Calculated properties

formula; space group; case; functional; remark; result
C9H14F5PSe; P-1; -; r2SCAN+rVV10 shifted to the HSE06 gap; -; "direct optical absorption onset E_onset at 1 μm⁻¹ 3.97 eV; theoretical absorption onset energy minus bandgap 0.03 eV; direct optical absorption onset E_onset at 10 μm⁻¹ 5.48 eV; absorption coefficient at 589 nm from direct transitions 0.00 per μm; theoretical maximum power conversion efficiency of a 0.5 μm thick solar cell from direct absorption 0.0 %"
SrCa3S4; Cmmm; -; HSE; -; theoretical band gap E_g 3.40 eV
FeNi5Pt2; I4/mmm; -; r²SCAN; -; "n(Fe 3d) per atom summed over filled states 6.6; Fe 3d-band center vs. E_F (occupied states) -3.61 eV; n(Ni 3d) per atom summed over filled states 8.8; Ni 3d-band center vs. E_F (occupied states) -2.20 eV; n(Pt 5d) per atom summed over filled states 9.0; Pt 5d-band center vs. E_F (occupied states) -3.70 eV"
C12H9ClN2O; P-1; -; r2SCAN+rVV10; -; "m_e* (DOS) 3.2 m₀; conduction-band effective DOS at 300 K 1.4e+20 cm⁻³; ΔE to next CB 0.16 eV; m_h 4.8 m₀; m*_DOS,h 7.5 m₀; hole effective density of states (Nv) at 300 K 5.1e+20 cm⁻³"
CaAg2RuF8; P2/m; 99Ru Mössbauer effect; r²SCAN; -; "Ru IS vs. Ru metal -0.39 mm/s; Ru quadrupole coupling constant 1.28 mm/s; main component V_zz of the EFG tensor at Ru 16.5 ×10²¹ V/m²; asymmetry parameter of the electric field gradient at Ru 0.20"
CaMnRhGe2; I-4m2; -; r²SCAN; -; E_f -0.66 eV/atom
La2Pt; Pnma; -; r²SCAN; metallic, and in good metals electrons carry most of the heat; "bulk/shear modulus ratio 3.34; P-wave velocity V_P 2.84 km s⁻¹; sound velocity v_T (shear mode) 1.32 km s⁻¹; Debye sound velocity v_D 1.48 km s⁻¹; θ_Debye 144 K; minimal lattice thermal conductivity (k_min) 0.32 W/(m·K)"
NiAs-type rhodium monotelluride; -; -; r²SCAN; -; density of states at the Fermi energy 0.58 per eV per atom
Sr2BiPuO6; C2/m; -; r2SCAN+U; -; "main component V_zz of the EFG tensor at Sr -6.17 ×10²¹ V/m²; asymmetry parameter of the electric field gradient at Sr 0.65; magnitude of the Sr quadrupole coupling constant 45.5 MHz; max. NQR freq. (Sr) 7.32 MHz; main component V_zz of the EFG tensor at Bi -4.05 ×10²¹ V/m²; asymmetry parameter of the electric field gradient at Bi 0.70"
C5H15NO6P2; P-1; -; r2SCAN+rVV10 shifted to the HSE06 gap; -; "refractive index for 589 nm light polarised at an angle of 32° to the b-axis 1.58; index of refraction at 589 nm for light polarized 31° from the c-axis 1.59; index of refraction at 589 nm for light polarized 59° from the c-axis 1.60"
La6Rh2C; P21/c; -; r²SCAN; -; "main component V_zz of the EFG tensor at Rh 14.3 ×10²¹ V/m²; asymmetry parameter of the electric field gradient at Rh 0.23; main component V_zz of the EFG tensor at C -0.26 ×10²¹ V/m²; asymmetry parameter of the electric field gradient at C 0.49"
SrMgCo2F8; P2/m; -; r2SCAN+U; -; energy offset ΔE to the next same-spin valence band 0.00 eV